First-principles data

At the DFT-PBE level, Al4Co3Ru in Im-3m shows a density of states within about 0.4 eV of the Fermi level of 0.378 states/eV per atom, a shear modulus (Hill average) of 123.1 GPa, a Young's modulus (Hill average) of 302.4 GPa, an energy of mixing from AlRu and AlCo in the Pm-3m structure of -14.9 meV/atom, a Poisson's ratio (Hill average) of 0.229 and a longitudinal speed of sound in a polycrystal of 7.287 km/s. According to DFT-HSE06, a two-dimensional crystal of CdCl2 in R-3m (3L) has an ionization energy of 8.9 eV. At the DFT-PBEsol level, a neutral Hf-on-Co antisite in HfCo2 in Fd-3m (supercell size: 24 atoms, chemical potential limit: Hf-rich) shows a formation energy of 0.7 eV. According to PBEsol+U, TiNbO4 in F222 has a net magnetic moment of 0.1 μB/atom. At the RPBE level, MoPtNi in Imm2 shows a density of states within about 0.2 eV of the Fermi level of 0.669 states/eV per atom and a mean Fermi velocity of 4.218 10⁵ m/s. At the GFN1-xTB (tight binding) level, Ge5C3 in P-43m shows a longitudinal speed of sound in a polycrystal of 6.269 km/s, a transverse speed of sound in a polycrystal of 3.572 km/s and an elastic Debye temperature of 476.0 K. At the EAM (force field) level, NiAgAl2 in R-3m (remark: doubtful: it relaxed to a cell whose proportions differ from the given one's by over 8%; without LO-TO splitting) shows a highest zone-center phonon frequency of 279 cm-1. At the DFT-HSE06 level, a Ti-for-In substitution in ordered Sc0.5In0.5N in R-3m (+1.6% biaxial strain in the (0001) plane (cubic {111}), 14.3% Ti substitution) (remark: doubtful) shows a net spin moment of the cell of 1 μB and a largest spin moment on one atom of 0.510 μB. At the DFT-PBEsol level, GaAlAsSb in R3m shows a lowest optical phonon at the zone centre (negative if imaginary) of 48.06 cm⁻¹. At the PW91 level, PdSi in P213 (remark: doubtful: the average over energy may be far from the value at the Fermi level itself, and can even change the other way) shows a density of states within about 0.4 eV of the Fermi level of 0.372 states/eV per atom. According to HSE03, the (111) surface plane of Cu2O in Pn-3m (10.0 Å slab) has an electron affinity of 4.1 eV. When Cu2O (cuprite, Pn-3m) is measured, the electron affinity is 3.1 eV (300 K, approximate). At the r²SCAN+SOC level, the (110) surface plane of CuSn4 in Ccce (5.6 Å slab) shows a work function of 4.4 eV. According to DFT-PBE, the (010) surface plane of ordered Ta0.5Nb0.5Sb in Imm2 (11.1 Å slab) has a work function of 4.5 eV. According to DFT (LDA), the (100) surface plane of ZnAuGe2 in Pmn21 (8.0 Å slab) has a work function of 4.8 eV. At the DFT-PBE level, a neutral Ti-on-Sn antisite in Ti2CSn MAX phase (32-site supercell) shows a mean outward shift of the defect site's first shell of neighbours of -0.003 Å and a largest shift of a host atom of 0.038 Å. According to PET-MAD-S 1.6 (machine-learned potential), NbVP2 in Imm2 has a shear modulus (Hill average) of 112.8 GPa and a Young's modulus (Hill average) of 278.1 GPa.